Zr₂TaPd intermetallic (P4/mmm, No. 123) | r2SCAN | zirconium electric field gradient (V_zz): 1.01 ×10²¹ V/m² | asymmetry parameter η of the Zr EFG tensor: 0.00 | absolute value of the nuclear quadrupole coupling constant of zirconium: 4.28 MHz | highest Zr NQR frequency: 1.28 MHz | tantalum electric field gradient (V_zz): 29.4 ×10²¹ V/m² | asymmetry parameter η of the Ta EFG tensor: 0.00
lanthanum magnesium tungsten oxide La₂MgWO₆ (P1̄, No. 2) | r2SCAN+U | Néel temperature: 20 K | T_ord (mean field): 28 K | Curie–Weiss temperature: -23 K | magnon bandwidth: 8.4 meV | max. magnon speed: 4.2 km/s | velocity of the slowest spin waves: 1.8 km/s